CoSi2 (Fm-3m), randomly placed In atoms on Si sites, 2.9 per 100 lattice sites, or 4% of the Si sites by DFT-PBEsol -> minimum In–In nearest-neighbor distance 2.74 angstrom, closest In···Co contact 2.45 angstrom, closest In···Si contact 2.67 angstrom, minimum Co–Co nearest-neighbor distance 3.06 angstrom, closest Co···Si contact 2.20 angstrom, minimum Si–Si nearest-neighbor distance 2.48 angstrom